Calculated properties

binary-encounter-Bethe (BEB) theory on Hartree-Fock orbitals with an ωB97M-V threshold run on gaseous MnCp(CO)(CNMe), name: carbonyl(cyclopentadienyl)(methyl isocyanide)manganese (remark: not checked against measurements; a ground state's spin is unsure) finished: total electron-impact ionization cross section Q_ion(8 eV) = 0.499 Å², total electron-impact ionization cross section Q_ion(10 eV) = 1.34 Å², total electron-impact ionization cross section Q_ion(12 eV) = 2.34 Å², total electron-impact ionization cross section Q_ion(15 eV) = 3.97 Å², total electron-impact ionization cross section Q_ion(20 eV) = 8.03 Å², total electron-impact ionization cross section Q_ion(30 eV) = 14.9 Å²
RPBE run on Mn substituting for Al at the Σ7 (321)[-111] symmetric tilt grain boundary in CsCl-type NiAl, one solute atom per 0.92 nm² (remark: not checked against measurements) finished: solute-induced change in the work of separation per solute atom in the Rice-Wang model, solute staying where cleavage leaves it (negative = embrittling) = 0.21 eV
HISS run on 2H-tungsten(IV) sulfide, titanium substitutional on tungsten (Ti_W), net spin 0 μB at charge 0 and 1 μB at charge -1 (remark: this method missed its lab check) finished: trap level E_t − E_v (0/−1) = 0.11 eV, trap depth E_c − E_t (0/−1) = 1.54 eV
r2SCAN run on wurtzite aluminium nitride, rhenium substitutional on aluminum (Re_Al), net spin 5 μB at charge -1 and 4 μB at charge -2, in a metastable form at charge -2 (remark: such values missed their lab check) finished: Franck–Condon shift d_FC in charge state -1, from the geometry of charge state -2 = 0.82 eV, S_HR in charge state -1, from the geometry of charge state -2 = 35, effective phonon energy ħΩ in charge state -1, along the -1/-2 configuration coordinate = 19 meV, Franck–Condon shift d_FC in charge state -2, from the geometry of charge state -1 = 0.76 eV, S_HR in charge state -2, from the geometry of charge state -1 = 26, effective phonon energy ħΩ in charge state -2, along the -1/-2 configuration coordinate = 23 meV
r2SCAN+rVV10 with HSE06 band edges run on ordered AlSb0.5As0.5 (P-4m2), titanium substitutional on aluminum (Ti_Al), an ordered alloy (remark: such peaks were too low in GaN; this method missed its lab check on levels) finished: free-to-bound emission peak (radiative electron capture, initial q = +1) = 0.61 eV
r2SCAN+rVV10 run on polar orthorhombic HfO2 (No. 29) with La on 6.25% of cation sites, filling adjacent cation planes perpendicular to the b axis one after another, and compensating vacancies on 1.56% of O sites, stress-free, Hf30La2O63 cell, uniform polarization reversal through the tetragonal structure (remark: not checked against measurements; the tetragonal structure is distorted) finished: polarization switching barrier = 75.1 meV per formula unit, total energy change on polarization reversal with the dopant configuration frozen = 28.5 meV per formula unit, ferroelectric polarization P_s along c, half of the total reversal 2P_s = 48.3 μC/cm²
PBEsol with a finer k-mesh on r2SCAN+rVV10 geometries run on a shorted capacitor of tetragonal (P4mm) BaTiO3 (001) between Pt(001) electrodes, 17 cation planes thick, ending in TiO2, fcc Pt strained to fit the film, abrupt single-domain model, with Al in place of all the outermost cations at its top interface, polarized toward the top interface (remark: the same calculation in HSE06 missed its lab check; carriers spilled into the film in r2SCAN+rVV10, so barriers and fields reflect a pinned band edge, not the interface) finished: E_C − E_F at the interface that the polarisation points away from = 0.24 eV, electron Schottky barrier height with polarization pointing toward the interface = -0.16 eV, φ_Bp at the interface where P points from the electrode into the film = 1.58 eV, hole SBH at the interface on the head side of the polarization vector = 1.98 eV
PBEsol on rescaled r2SCAN geometries run on single Ar atom inserted into amorphous TaN, mean over cells, without zero-point energy (remark: not checked against measurements; a saddle's energy may be too low, if the glass itself settled; leaves out a cell with no converged saddle; for H in metallic glasses such barriers are mostly above the measured ones; a learned potential made the glass) finished: E_a,perm per atom (Ar gas reference) = 8.28 eV, diffusion energy barrier = 5.26 eV
HSE06 run on α-aluminum(III) oxide (R-3c), magnesium substitutional on aluminum (Mg_Al), net spin 1 μB at charge 0 and 0 μB at charge -1 (remark: such energies were too low in their lab check) finished: E_em^vert (e⁻ capture, initial q = 0) = 5.91 eV, Franck-Condon photoionization energy for hole release from charge 0 = 2.20 eV
TASK on r2SCAN geometries run on W-doped Zn2SnO4 (P4122), 12.5% W_Zn, 3.1×10²¹ cm⁻³, periodic array of neutral dopants, site beside 6 O, at the undoped r2SCAN lattice, site symmetry 2, no spin-orbit coupling (remark: not checked against measurements) finished: dopant-induced CB edge shift (host-core reference) = -0.171 eV, band-unfolding weight of the CBM state = 64 %, fraction of the conduction band edge state on tungsten = 17 %, conduction band edge spin splitting (minority minus majority) = 0.103 eV
HSE06 run on a Si vacancy with added H near the interface of amorphous SiO2 on amorphous InGaZnO4, 1.8 Å into the amorphous SiO2 from interface 1 (remark: one site in one model; the passivant doesn't stay bonded at the defect; the defect moves or rebonds away from this site; this method missed its lab check) finished: isotropic 17O hyperfine splitting constant of the atom bearing the most spin density, in the -2 charge state = -45.4 MHz
r2SCAN+rVV10 run on antiparallel bilayer of Bi2Se3 midway between AbCaB CbAcB and AbCaB AcBaC stacking, sites lettered from the bottom, anions in capitals (remark: not checked against measurements) finished: energy relative to AbCaB CbAcB stacking = 25.70 meV per unit cell, interlayer spacing d (between the facing atomic planes) = 3.045 Å
ωB97M-V//ωB97X-D3(BJ) run on reactant complex of the gas-phase silylation Ti(N(CH3)2)4 + SiH2Cl2 → Ti(N(CH3)2)3(SiHCl2) + HN(CH3)2, singlet (remark: not checked against measurements) finished: enthalpy relative to the separated reactants at 298 K = -26.7 kJ/mol
r2SCAN run on diffusion of the pair of substitutional Sn and a vacancy on Cu sites along the (211) twin boundary in θ-CuAl2 (remark: not checked against measurements; the defect's lowest form includes an antisite, and might come apart) finished: energy change on moving the defect from bulk CuAl2 to the boundary (negative if energetically favourable) = -0.65 eV
LC-ωPBE-D3(BJ)/SMD//B3LYP-D4 with no outer waters run on aqueous equilibrium [Hg(C2O4)(H2O)3] + C2O4²⁻ ⇌ [Hg(C2O4)2(H2O)2]²⁻ + H2O, ligand, in any protonation state: oxalate (remark: the same calculation in ωB97M-V/SMD missed its lab check; the method's mean absolute error on like measurements is 10.4 log units) finished: log10 K_assoc at T = 25 °C = 8.4
RPBE//rev-vdW-DF2 run on the reaction Ta((CH3)3CN)(HN(CH3)2)(NH)* → Ta((CH3)3CN)(NH)* + HN(CH3)2* on N-terminated ε-TaN(10-11) (remark: this method puts whole depositions too far uphill) finished: ΔE_rxn (species adsorbed separately) = -0.02 eV